DFT results

formula, space group, system, method, result, measured
Cs2MgH4, #12, -, r²SCAN+rVV10, crystal density 3.07 g/cm³; cohesive energy per atom 2.15 eV/atom, -
AuBe5-type ZrCu5, -, -, r²SCAN, crystal density 8.55 g/cm³; energy relative to competing phases -7 meV atom⁻¹; cohesive energy per atom 4.33 eV/atom; total DOS at the Fermi energy 0.63 per eV per atom, -
ZrP2O6, R-3, -, vdW-DF3-opt2, crystal density 3.05 g/cm³; energy relative to competing phases 22 meV atom⁻¹, -
B2 SrCd, -, -, r²SCAN, crystal density 5.04 g/cm³; energy relative to competing phases -30 meV atom⁻¹; cohesive energy per atom 1.78 eV/atom; total DOS at the Fermi energy 0.68 per eV per atom, -
ThGeS, #129, -, r²SCAN+rVV10, crystal density 8.33 g/cm³; energy relative to competing phases 14 meV atom⁻¹; cohesive energy per atom 6.10 eV/atom; total DOS at the Fermi energy 0.25 per eV per atom, "density 8.4 g/cm³ (tetragonal, powder, X-ray density)"
Mg3MoN4, #217, -, r²SCAN, crystal density 4.62 g/cm³; cohesive energy per atom 4.64 eV/atom, -
AuBiPo2, #166, -, r²SCAN+rVV10, crystal density 11.33 g/cm³; energy relative to competing phases 93 meV atom⁻¹; cohesive energy per atom 2.82 eV/atom; total DOS at the Fermi energy 0.45 per eV per atom, -
rubidium tetraperoxotantalate, #121, -, r²SCAN, crystal density 4.67 g/cm³; energy relative to competing phases 96 meV atom⁻¹; cohesive energy per atom 4.31 eV/atom, -
Rb4Ag3Sn14Sb6, #200, treated as non-magnetic, r²SCAN+rVV10, crystal density 5.61 g/cm³; cohesive energy per atom 3.05 eV/atom; total DOS at the Fermi energy 0.334 per eV per atom, -
PbThTe, P4/nmm, -, r²SCAN+rVV10, crystal density 10.30 g/cm³; energy relative to competing phases 6 meV atom⁻¹; cohesive energy per atom 5.03 eV/atom; total DOS at the Fermi energy 0.27 per eV per atom, -
LiGaAl, #65, -, PBEsol, crystal density 3.68 g/cm³; total DOS at the Fermi energy 0.28 per eV per atom, -
Mo2CuB3, #187, -, r²SCAN, crystal density 8.09 g/cm³; energy relative to competing phases 310 meV atom⁻¹; cohesive energy per atom 5.71 eV/atom; total DOS at the Fermi energy 0.36 per eV per atom, -